* monoclinic ordered Cd0.75Zn0.25Se0.75Te0.25 (Pm, No. 6): HSE06 computed smallest direct gap 1.549 eV
* tetragonal ordered PtS0.5Se0.5 (P-4m2, No. 115): r²SCAN computed smallest direct gap 0.444 eV
* rhombohedral AuCa2As (R3m, No. 160), lattice fixed to that of Ba2AuAs: GW (G0W0 from r2SCAN) computed smallest direct gap 1.940 eV
* HgInCl (F-43m): B1WC computed smallest direct gap 2.630 eV
* monoclinic ordered Cd0.2Zn0.8Se0.8Te0.2 (Cm, No. 8): r2SCANh+SOC computed smallest direct gap 1.809 eV
* rhombohedral ordered Cd0.4Hg0.6Te (R3m, No. 160): HSE06 computed smallest direct gap 0.388 eV
* zinc-blende GaN (F-43m, No. 216), (001) plane strained biaxially by -2.4%, remaining dimensions unchanged: GGA-PBEsol computed smallest direct gap 2.012 eV [expt.: unstrained GaN (cubic, F-43m): band gap = 3.3 eV]
* monoclinic NbLa2LiO6 (P21/c, No. 14): mTASK computed smallest direct gap 4.747 eV
* monoclinic ordered Ba2Si0.5Ge0.5S2Se2 (Pm, No. 6): r2SCAN+D3(BJ)-ATM computed smallest direct gap 2.598 eV
* CaCu2SiS4 (I-42m), +0.8% uniaxial strain along [100]: GW (G0W0 from r2SCAN) computed smallest direct gap 2.815 eV
* tetragonal ordered SrS0.2Se0.8 (I4/mmm, No. 139): r²SCAN computed smallest direct gap 2.727 eV
* MgCdZnTe3 (P63mc): HSE06 computed smallest direct gap 1.910 eV